formula & symmetry & theory & intensity reflection coefficient at 450 nm [%] & intensity reflection coefficient at 550 nm [%] & intensity reflection coefficient at 633 nm [%] & intensity reflection coefficient at 650 nm [%] \\
\hline
Lu2PtSi & Amm2 & r2SCAN & 53 & 54 & 52 & 52 \\